DFT results

MoSSe, sheet, -3% biaxial strain in its plane by GFN1-xTB (tight binding) → lowest optical phonon at the zone centre (negative if imaginary) 109.0 cm⁻¹
AuCu3-type ScPd3 by MACE-MPA-0 (machine-learned potential) → formation energy -0.9 eV per atom
Ge1 O6 Si2 (C2, #5), (001) plane strained biaxially by +1%, remaining dimensions unchanged by WC → calculated band gap 4.5 eV
Eu3 Ga1 O1 (Pm-3m, #221), -1.5% [111] uniaxial strain by PBE → largest spin moment on one atom 6.592 μB, energy relative to the unstrained cell 1.363 meV/atom, uniaxial stress, positive in tension -1.106 GPa
Co1 O2 Zn1 (P3m1, #156) by PET-OMat-S (machine-learned potential) (remark: not the ground state) → elastic constant C44 32.09 GPa
LuInGa2O6 (Cm) by MACE-MPA-0 (machine-learned potential) → volume 12 Å³ per atom
beta-TaNO (P21/c, #14) by r²SCAN → electron effective mass 0.88 electron masses
NbReS3Se (P3m1) by PBE+D3(BJ) → formation energy -0.7 eV per atom
Mg1 Ni2 O4 (Fddd, #70) by PBE (remark: not the ground state) → density of states within about 0.4 eV of the Fermi level 0.432 states/eV per atom, largest spin moment on one atom 0.739 μB
Al1 Ga2 Li3 S3 Se3 (Cm, #8) by LDA (remark: doubtful: it includes the strain energy of another functional's geometry) → formation energy -1.0 eV per atom
Al1 F3 (Pm-3m, #221), (001) in-plane biaxial strain of -2% by LDA → electron effective mass 0.57 electron masses
Co1 Fe1 Mn1 (I4mm, #107) by BLYP (remark: doubtful) → magnetic moment 0.5 μB per atom
Ge1 N8 Si5 (Pm, #6), (001) in-plane biaxial strain of -2.4% by vdW-DF-cx → electron effective mass 0.76 electron masses
B20 CoSi (P213), +1% biaxial strain in the (001) plane by PBEsol → volume 11 Å³ per atom
As1 Ga3 In1 P3 (Amm2, #38) by PBEsol → calculated smallest direct gap 0.827 eV
Cu2 Se1 Te1 (P-6m2, #187), +0.8% [0001] uniaxial strain by LDA → volume 18 Å³ per atom